Computed values

With PET-OMAD-S (machine-learned potential), we obtain for ZrSi5N8 (I-4) (+0.8% uniaxial strain along [100]) an energy relative to the unstrained cell of -0.100 meV/atom and a uniaxial stress, positive in tension of -0.041 GPa.